Q: What does r2SCAN meta-GGA give for Li2CeP2 (P-3m1)?
A: The electric field gradient Vzz at Li is -0.005 ×10²¹ V/m², the lithium electric field gradient (EFG) asymmetry parameter is 0.00, the magnitude of CQ(Li) is 0.0053 MHz, the highest NQR transition frequency for Li is 0.0026 MHz, the electric field gradient Vzz at Ce is 6.21 ×10²¹ V/m² and the cerium electric field gradient (EFG) asymmetry parameter is 0.00.

Task: estimate the r2SCAN meta-GGA result for tetragonal Zn5CuPd2 (#139).
Answer: magnitude of CQ(Cu) 10.8 MHz and highest NQR transition frequency for Cu 5.41 MHz

Task: estimate the r²SCAN with spin–orbit coupling result for orthorhombic Li2KBO3 (#62).
Answer: magnitude of the valence-band spin splitting 0.00 meV, valence-band spin-splitting coefficient α 0.00 eV Å, spin splitting of the conduction band 0.00 meV and spin-splitting coefficient α for conduction electrons 0.00 eV Å

Q: What does r2SCAN meta-GGA give for monoclinic Sn2Ir2Ca2B (#12)?
A: The imaginary part of the interband dielectric function at 0.5 eV is 19, the imaginary part of the interband dielectric function at 0.75 eV is 26, the imaginary part of the interband dielectric function at 1 eV is 20, the imaginary part of the interband dielectric function at 1.25 eV is 20, the imaginary part of the interband dielectric function at 1.5 eV is 16 and the imaginary part of the interband dielectric function at 2 eV is 14.

Task: estimate the r2SCAN meta-GGA result for cubic Pd4YGe12 (#204).
Answer: Re(ε) at 633 nm 1.1 and imaginary part of the dielectric function at 633 nm 24

Task: estimate the r²SCAN+U+rVV10 result for CuPt2F12 (P-1).
Answer: magnetic moment 0.20 Bohr magnetons per atom

Task: estimate the r2SCAN meta-GGA result for orthorhombic Ru2NdB2 (#70).
Answer: color coordinate L* 77, redness (a*) 2, CIE 1976 b* coordinate 4 and CIE 1976 a,b chroma 4

Task: estimate the r2SCAN meta-GGA result for orthorhombic Sn2NiLa5 (#55).
Answer: mean imaginary part of the interband dielectric function from 800 to 2500 nm 33